Calculated properties

Compound  Space group  Theory  Volume [Å³/atom]
Ta₂VPN  Cmcm  DFT (r2SCAN)  12.9